Relaxed structures from a DFT study of interstitial Cu at the perfect screw dislocation in CdTe (F-43m)

They can include metastable forms and reference structures, such as a clean host or a free molecule. Learned potentials proposed many of the starting structures, and made any amorphous part.

The defect in the dipole's cell (Cd288CuTe288, charge -1), relaxed in r2SCAN:
577
Lattice="24.4714 -22.6404 2.3182 23.7863 22.6404 -2.3204 0 0 18.5481" pbc="T T T"
Cd 16.954 11.658 -0.869
Cd 33.011 11.885 -0.85
Te 16.985 14.482 -0.839
Cd 30.311 8.092 -0.703
Te 22.312 10.792 -0.665
Te 30.34 10.921 -0.68
Te 27.655 7.102 -0.606
Cd 22.291 7.958 -0.634
Cd 24.974 11.774 -0.608
Cd 19.637 15.466 -0.579
Te 24.982 14.606 -0.487
Cd 27.644 15.592 -0.517
Te 27.615 18.42 -0.252
Te 19.701 18.28 -0.219
Cd 22.328 19.305 -0.196
Te 2.327 -0.473 0.193
Cd 45.237 0.416 0.248
Te 42.592 -0.588 0.274
Cd 4.975 0.519 0.262
Te 36.032 -4.138 0.469
Cd 14.455 -3.311 0.482
Te 10.314 -0.436 0.498
Te 4.909 3.342 0.543
Cd 7.573 4.295 0.745
Cd 39.807 4.183 0.835
Te 7.568 7.128 0.797
Cd 36.062 -6.989 0.858
Te 39.735 7.02 0.999
Cd 10.252 8.029 1.069
Cd 12.919 11.818 1.097
Cd 38.589 -3.06 1.242
Te 37.029 3.464 1.236
Te 12.94 3.246 1.286
Te 15.599 7.017 1.327
Cd 11.921 -6.956 1.414
Cd 12.93 0.408 1.408
Cd 34.33 8.105 1.368
Te 34.353 10.931 1.448
Cd 15.62 4.177 1.53
Cd 18.283 7.919 1.548
Te 18.3 10.751 1.466
Te 9.242 -7.923 1.628
Te 31.663 7.158 1.608
Te 11.935 -4.124 1.723
Te 20.975 3.233 1.746
Cd 31.623 4.337 1.712
Te 23.644 7.041 1.693
Cd 26.304 8.022 1.713
Te 26.324 10.855 1.709
Cd 20.967 11.711 1.653
Cd 28.987 11.838 1.651
Te 20.974 14.541 1.749
Cd 36.731 0.792 1.804
Te 28.984 3.332 1.843
Cd 23.634 4.209 1.836
Te 28.998 14.67 1.787
Cd 23.63 15.527 1.839
Te 18.337 -0.578 1.859
Cd 6.484 -3.226 1.968
Te 34.257 -0.459 2.038
Cd 20.99 0.403 1.999
Te 26.342 -0.493 2.121
Cd 28.977 0.508 2.119
Te 23.627 18.354 2.118
Cd 26.274 19.355 2.093
Te 23.858 -4.289 2.488
Cd 18.515 -3.361 2.524
Cd 26.511 -3.31 2.508
Te 46.595 -0.526 2.537
Cd 0.985 0.471 2.528
Te 6.31 -0.437 2.566
Cd 41.178 0.314 2.602
Te 31.948 -4.203 2.657
Cd 24.015 -18.423 2.831
Te 29.324 -7.991 2.846
Cd 23.94 -7.115 2.778
Te 15.865 -4.309 2.809
Cd 34.635 -3.27 2.751
Cd 8.954 0.54 2.822
Te 21.349 -19.402 2.907
Te 26.665 -11.787 2.944
Te 21.276 -8.08 2.856
Te 38.614 -0.808 2.919
Cd 43.764 4.152 2.927
Te 23.995 -15.591 2.963
Cd 26.666 -14.623 2.968
Cd 21.295 -10.912 2.981
Cd 29.337 -10.828 3.019
Cd 31.998 -7.043 2.975
Cd 18.635 -14.691 3.095
Cd 15.922 -7.126 3.111
Te 41.097 3.152 3.107
Te 8.924 3.362 3.075
Te 18.621 -11.859 3.155
Te 34.715 -11.769 3.227
Te 37.405 -7.982 3.212
Cd 38.403 8.006 3.345
Te 11.589 7.062 3.413
Te 14.253 10.835 3.446
Cd 13.256 -10.807 3.528
Cd 11.598 4.219 3.572
Cd 35.62 4.347 3.597
Cd 14.266 7.994 3.621
Te 13.252 -7.971 3.69
Cd 40.096 -7.132 3.746
Te 40.106 -4.322 3.657
Te 35.693 7.158 3.662
Cd 16.941 11.716 3.749
Te 14.306 -0.66 3.846
Cd 33.013 11.881 3.787
Te 16.948 14.548 3.764
Te 16.949 3.2 3.878
Te 19.627 6.989 3.882
Cd 30.313 8.088 3.936
Cd 7.883 -7.005 3.971
Te 32.987 3.383 4.018
Cd 19.618 4.153 4.047
Te 27.656 7.099 4.032
Cd 22.292 7.958 4.006
Te 22.312 10.792 3.976
Te 30.342 10.917 3.958
Cd 24.974 11.772 4.032
Cd 16.947 0.353 4.133
Te 24.982 14.604 4.15
Cd 19.615 15.489 4.053
Cd 27.642 15.59 4.12
Cd 10.483 -3.17 4.161
Te 24.987 3.28 4.167
Cd 27.639 4.269 4.157
Te 7.836 -4.172 4.255
Te 22.353 -0.534 4.346
Cd 32.911 0.572 4.307
Te 19.585 18.311 4.346
Cd 42.692 -3.409 4.359
Cd 25.001 0.452 4.421
Te 27.615 18.417 4.39
Cd 22.238 19.294 4.421
Te 30.306 -0.466 4.453
Te 27.857 -4.253 4.848
Cd 22.511 -3.344 4.789
Te 2.324 -0.474 4.83
Te 19.86 -4.32 4.857
Cd 30.511 -3.281 4.904
Te 42.587 -0.591 4.896
Cd 45.236 0.402 4.877
Cd 4.972 0.516 4.9
Te 25.368 -19.346 5.138
Te 25.287 -8.045 5.108
Cd 27.954 -7.082 5.146
Te 36.065 -4.142 5.135
Cd 14.458 -3.311 5.12
Te 10.314 -0.435 5.137
Cd 28.032 -18.372 5.184
Cd 19.932 -7.142 5.171
Te 4.906 3.339 5.182
Te 28.018 -15.54 5.289
Cd 22.637 -14.681 5.289
Te 22.636 -11.844 5.298
Cd 25.305 -10.879 5.257
Te 33.363 -7.97 5.319
Te 19.965 -15.649 5.4
Cd 30.69 -14.585 5.421
Te 30.691 -11.748 5.352
Te 17.266 -8.082 5.422
Cd 7.57 4.291 5.383
Te 7.563 7.125 5.435
Cd 17.278 -10.912 5.484
Cd 33.374 -10.814 5.522
Cd 36.032 -6.98 5.464
Cd 39.806 4.172 5.464
Te 39.729 7.008 5.638
Cd 10.248 8.022 5.708
Cd 12.907 11.8 5.737
Te 14.593 -11.8 5.816
Cd 38.793 -3.388 5.936
Te 12.941 3.248 5.925
Te 37.04 3.393 5.881
Cd 12.931 0.41 6.045
Te 15.6 7.022 5.967
Cd 34.335 8.097 6.001
Cd 11.922 -6.958 6.052
Te 18.288 10.778 6.083
Te 34.355 10.923 6.084
Cd 15.621 4.181 6.168
Te 31.667 7.15 6.244
Cd 18.279 7.943 6.176
Te 9.244 -7.927 6.266
Cd 31.63 4.326 6.342
Te 23.646 7.039 6.332
Te 26.326 10.853 6.346
Cd 20.958 11.725 6.283
Cd 28.988 11.836 6.288
Te 11.937 -4.125 6.361
Cd 36.695 0.702 6.381
Te 20.978 3.231 6.384
Cd 26.306 8.02 6.351
Te 20.965 14.558 6.371
Te 28.999 14.668 6.423
Te 18.34 -0.578 6.497
Te 28.988 3.328 6.48
Cd 23.637 4.207 6.474
Cd 23.627 15.533 6.47
Cd 6.483 -3.225 6.608
Cd 20.994 0.4 6.639
Te 34.207 -0.471 6.659
Te 23.591 18.361 6.723
Cd 26.246 19.353 6.718
Te 26.348 -0.495 6.759
Cd 28.985 0.503 6.756
Te 23.852 -4.292 7.126
Cd 26.504 -3.312 7.145
Cd 18.519 -3.362 7.163
Te 46.585 -0.533 7.173
Te 6.308 -0.437 7.204
Cd 41.244 0.319 7.249
Cd 0.978 0.463 7.165
Te 31.844 -4.231 7.258
Cd 34.499 -3.297 7.296
Cd 23.936 -7.117 7.416
Te 15.868 -4.309 7.447
Te 38.669 -0.906 7.384
Te 21.344 -19.412 7.541
Cd 24.009 -18.43 7.469
Te 21.272 -8.083 7.494
Te 29.308 -8.005 7.485
Cd 8.953 0.54 7.46
Te 23.992 -15.597 7.601
Cd 26.662 -14.631 7.607
Te 26.657 -11.796 7.582
Cd 21.29 -10.915 7.619
Cd 31.983 -7.064 7.61
Cd 43.762 4.144 7.56
Cd 18.628 -14.697 7.733
Cd 29.329 -10.841 7.658
Cd 15.922 -7.126 7.748
Te 41.089 3.144 7.747
Te 8.923 3.363 7.713
Te 18.617 -11.864 7.793
Te 37.369 -7.998 7.835
Te 34.703 -11.776 7.868
Cd 38.401 8.003 7.983
Te 11.588 7.063 8.052
Te 14.254 10.838 8.086
Cd 13.257 -10.81 8.164
Cd 11.597 4.219 8.21
Cd 35.626 4.328 8.219
Te 13.253 -7.974 8.327
Te 35.696 7.143 8.293
Cd 14.265 7.996 8.261
Cd 40.051 -7.221 8.406
Te 40.077 -4.393 8.414
Cd 16.947 11.705 8.392
Cd 33.014 11.879 8.421
Te 16.959 14.538 8.414
Te 14.307 -0.66 8.483
Te 16.95 3.202 8.514
Te 19.624 6.998 8.508
Cd 7.883 -7.007 8.607
Cd 22.29 7.964 8.638
Cd 30.316 8.083 8.57
Te 22.308 10.799 8.603
Te 30.343 10.913 8.595
Te 32.991 3.385 8.658
Cd 19.617 4.161 8.679
Te 27.659 7.096 8.669
Cd 24.972 11.775 8.664
Cd 19.627 15.495 8.688
Cd 10.485 -3.17 8.798
Cd 16.948 0.354 8.769
Te 24.991 3.277 8.804
Cd 27.643 4.266 8.794
Te 24.979 14.608 8.779
Cd 27.642 15.591 8.753
Te 7.839 -4.173 8.892
Cd 42.682 -3.422 9.004
Te 22.36 -0.536 8.985
Cd 32.915 0.579 8.957
Te 19.592 18.315 8.993
Te 27.607 18.42 9.01
Te 30.313 -0.466 9.096
Cd 25.009 0.449 9.062
Cd 22.246 19.295 9.052
Cd 22.518 -3.345 9.433
Te 19.864 -4.319 9.497
Te 27.843 -4.256 9.49
Cd 30.494 -3.281 9.547
Te 42.591 -0.608 9.548
Te 2.318 -0.476 9.468
Cd 45.244 0.402 9.516
Cd 4.968 0.516 9.537
Te 25.282 -8.048 9.747
Te 35.878 -4.116 9.685
Te 25.364 -19.352 9.775
Cd 28.028 -18.374 9.822
Cd 19.932 -7.141 9.81
Cd 27.949 -7.084 9.786
Cd 14.459 -3.311 9.757
Cd 38.317 -2.654 9.772
Te 10.315 -0.436 9.773
Te 4.905 3.34 9.819
Te 28.018 -15.541 9.927
Cd 22.634 -14.685 9.925
Te 22.633 -11.848 9.936
Cd 25.302 -10.882 9.895
Te 19.962 -15.656 10.037
Te 30.695 -11.743 9.991
Te 33.374 -7.949 9.958
Cd 7.569 4.295 10.02
Cd 30.691 -14.581 10.06
Cd 17.277 -10.912 10.122
Te 17.267 -8.082 10.06
Cd 36.059 -6.974 10.101
Cd 39.819 4.178 10.116
Te 7.567 7.13 10.072
Cd 33.374 -10.796 10.161
Te 39.734 7.013 10.277
Cd 10.25 8.035 10.344
Cd 12.914 11.822 10.371
Te 14.593 -11.802 10.454
Te 37.039 3.451 10.543
Te 12.942 3.248 10.561
Te 15.601 7.022 10.604
Cd 34.337 8.094 10.629
Cd 11.923 -6.959 10.688
Cd 12.931 0.41 10.682
Te 18.295 10.769 10.723
Te 34.355 10.922 10.718
Cd 15.621 4.181 10.805
Cd 18.283 7.934 10.813
Te 9.245 -7.929 10.901
Te 31.668 7.15 10.881
Cd 20.963 11.724 10.918
Cd 28.986 11.837 10.921
Te 11.939 -4.126 10.998
Te 20.977 3.234 11.015
Cd 31.63 4.327 10.984
Te 23.644 7.042 10.963
Cd 26.304 8.023 10.984
Te 26.323 10.856 10.979
Te 20.972 14.557 11.006
Te 18.34 -0.578 11.133
Te 28.99 3.325 11.119
Cd 23.636 4.209 11.107
Te 28.998 14.669 11.056
Cd 23.635 15.533 11.107
Cd 6.477 -3.225 11.238
Cd 36.663 0.813 11.193
Te 34.204 -0.429 11.333
Cd 20.994 0.402 11.272
Te 23.611 18.363 11.349
Cd 26.264 19.357 11.348
Te 26.358 -0.495 11.402
Cd 28.997 0.5 11.406
Te 23.863 -4.289 11.77
Cd 18.52 -3.361 11.8
Cd 26.518 -3.312 11.802
Te 46.583 -0.532 11.816
Te 6.308 -0.437 11.839
Cd 0.976 0.465 11.804
Te 31.828 -4.221 11.904
Cd 41.269 0.318 11.902
Cd 34.468 -3.25 11.958
Te 38.663 -0.907 11.974
Cd 24.006 -18.433 12.105
Te 21.275 -8.081 12.132
Te 29.313 -8.001 12.122
Cd 23.938 -7.115 12.056
Te 15.869 -4.309 12.085
Cd 8.952 0.541 12.095
Te 21.338 -19.415 12.178
Te 23.991 -15.599 12.237
Cd 26.661 -14.63 12.243
Te 26.659 -11.795 12.219
Cd 43.762 4.143 12.201
Cd 21.292 -10.913 12.257
Cd 29.33 -10.837 12.295
Cd 31.987 -7.055 12.25
Te 8.924 3.364 12.348
Cd 18.633 -14.693 12.371
Te 18.619 -11.861 12.43
Cd 15.922 -7.126 12.386
Te 41.089 3.139 12.397
Te 34.711 -11.761 12.504
Te 37.396 -7.968 12.474
Cd 38.406 8.008 12.623
Te 11.589 7.066 12.686
Te 14.256 10.843 12.719
Cd 13.257 -10.809 12.801
Cd 11.597 4.222 12.846
Cd 35.607 4.366 12.881
Te 35.692 7.173 12.938
Cd 14.265 8 12.896
Te 13.253 -7.973 12.964
Cd 16.954 11.688 13.035
Cd 40.085 -7.2 13.059
Te 40.17 -4.359 13.068
Te 14.307 -0.661 13.119
Te 16.95 3.2 13.15
Te 19.627 6.992 13.144
Cd 33.011 11.883 13.052
Te 16.979 14.521 13.059
Cd 7.882 -7.005 13.24
Cd 30.313 8.087 13.204
Te 22.31 10.797 13.24
Te 30.341 10.917 13.229
Te 32.983 3.393 13.306
Cd 19.618 4.155 13.315
Te 27.656 7.099 13.303
Cd 22.291 7.962 13.273
Cd 24.973 11.776 13.301
Cd 19.646 15.479 13.334
Cd 10.482 -3.17 13.432
Cd 16.947 0.353 13.404
Te 24.987 3.281 13.439
Cd 27.64 4.269 13.428
Te 24.983 14.609 13.417
Cd 27.645 15.592 13.39
Te 7.834 -4.172 13.523
Te 22.357 -0.534 13.62
Te 27.612 18.421 13.646
Cd 42.769 -3.418 13.708
Cd 25.006 0.452 13.695
Cd 32.919 0.588 13.655
Te 19.676 18.3 13.662
Cd 22.317 19.308 13.696
Te 30.322 -0.467 13.751
Te 19.866 -4.318 14.134
Te 27.876 -4.246 14.144
Cd 22.519 -3.342 14.072
Te 2.322 -0.473 14.104
Cd 30.537 -3.28 14.236
Te 42.596 -0.604 14.206
Cd 45.245 0.411 14.161
Cd 4.971 0.519 14.173
Te 35.892 -4.105 14.297
Te 25.364 -19.35 14.412
Te 25.291 -8.043 14.384
Cd 19.933 -7.14 14.447
Cd 27.957 -7.076 14.426
Cd 14.456 -3.311 14.393
Cd 38.266 -2.544 14.373
Te 10.314 -0.436 14.408
Cd 28.028 -18.371 14.458
Cd 25.306 -10.878 14.532
Te 4.908 3.342 14.454
Te 28.02 -15.537 14.564
Cd 22.636 -14.684 14.562
Te 22.637 -11.846 14.573
Te 30.7 -11.737 14.627
Te 33.385 -7.939 14.594
Te 19.964 -15.656 14.674
Cd 30.692 -14.576 14.697
Te 17.268 -8.08 14.697
Cd 36.072 -6.969 14.745
Cd 7.572 4.298 14.655
Te 7.569 7.132 14.708
Cd 17.279 -10.91 14.76
Cd 33.38 -10.788 14.8
Cd 39.813 4.186 14.772
Te 39.739 7.02 14.915
Cd 10.253 8.037 14.98
Cd 12.92 11.832 15.006
Te 14.595 -11.798 15.091
Te 12.941 3.247 15.197
Te 37.039 3.454 15.175
Te 15.6 7.019 15.238
Cd 11.921 -6.957 15.324
Cd 12.93 0.409 15.317
Cd 34.325 8.116 15.272
Cd 15.62 4.178 15.441
Te 18.3 10.754 15.364
Te 34.351 10.939 15.356
Te 9.242 -7.925 15.536
Cu 40.16 -4.197 15.505
Te 31.662 7.16 15.519
Cd 18.285 7.922 15.45
Te 11.935 -4.124 15.633
Cd 31.62 4.338 15.628
Te 23.643 7.043 15.601
Cd 26.304 8.024 15.621
Te 26.324 10.857 15.617
Cd 20.967 11.712 15.559
Cd 28.987 11.839 15.558
Te 20.975 3.234 15.654
Cd 23.635 4.21 15.744
Te 20.984 14.544 15.652
Te 28.997 14.671 15.696
Cd 23.642 15.532 15.747
Te 18.338 -0.577 15.769
Te 28.982 3.33 15.756
Cd 6.482 -3.225 15.874
Cd 20.991 0.403 15.907
Cd 36.783 0.807 15.866
Te 26.348 -0.494 16.037
Te 34.276 -0.407 15.985
Cd 28.984 0.506 16.042
Te 23.633 18.36 16.007
Cd 26.281 19.357 15.993
Te 23.867 -4.286 16.407
Cd 18.516 -3.361 16.435
Cd 26.523 -3.31 16.441
Cd 0.984 0.471 16.442
Te 46.593 -0.526 16.455
Te 6.309 -0.437 16.475
Cd 41.153 0.265 16.53
Te 31.939 -4.193 16.571
Cd 24.011 -18.426 16.743
Cd 23.941 -7.112 16.692
Te 15.866 -4.308 16.72
Cd 34.609 -3.213 16.65
Te 38.631 -1.005 16.719
Cd 8.954 0.54 16.731
Te 21.343 -19.407 16.819
Te 21.278 -8.079 16.768
Te 29.331 -7.987 16.758
Cd 43.75 4.134 16.841
Te 23.995 -15.593 16.874
Cd 26.665 -14.623 16.88
Te 26.667 -11.787 16.855
Cd 21.296 -10.911 16.894
Cd 29.338 -10.824 16.931
Cd 32.005 -7.034 16.891
Cd 18.639 -14.69 17.009
Cd 15.922 -7.124 17.022
Te 41.086 3.113 17.031
Te 8.923 3.363 16.984
Te 18.623 -11.858 17.067
Te 34.717 -11.759 17.138
Te 37.406 -7.958 17.118
Te 11.587 7.061 17.322
Cd 38.404 8.013 17.258
Cd 13.257 -10.805 17.437
Te 14.253 10.834 17.353
Cd 11.597 4.218 17.482
Cd 35.598 4.379 17.502
Cd 14.263 7.993 17.531
Te 13.252 -7.969 17.601
Te 35.688 7.185 17.569
Cd 40.108 -7.232 17.708
Te 14.306 -0.66 17.756
Te 16.949 3.2 17.787
Te 19.626 6.99 17.787
Cd 7.882 -7.006 17.879
Te 40.283 -4.409 17.939
Te 32.98 3.391 17.938
Cd 16.946 0.353 18.041
Cd 19.618 4.154 17.954
Cd 10.481 -3.17 18.07
Te 24.984 3.283 18.076
Cd 27.636 4.272 18.067
Te 7.834 -4.172 18.162
Te 22.351 -0.533 18.256
Cd 24.998 0.455 18.33
Cd 32.912 0.58 18.268
Cd 42.881 -3.392 18.364
Te 30.314 -0.468 18.378
Cd 22.512 -3.342 18.702
Te 19.86 -4.318 18.769
Te 27.895 -4.244 18.775
Cd 30.561 -3.28 18.862
Te 25.37 -19.345 19.048
Te 25.294 -8.041 19.019
Cd 28.033 -18.37 19.095
Cd 19.933 -7.14 19.083
Cd 27.96 -7.074 19.059
Te 28.021 -15.536 19.2
Cd 22.633 -14.686 19.199
Te 22.639 -11.847 19.209
Cd 25.307 -10.877 19.168
Te 33.38 -7.954 19.232
Te 19.963 -15.663 19.312
Cd 30.693 -14.579 19.333
Te 30.698 -11.741 19.263
Te 17.268 -8.079 19.333
Cd 17.279 -10.908 19.396
Cd 33.378 -10.8 19.436
Te 14.594 -11.793 19.727
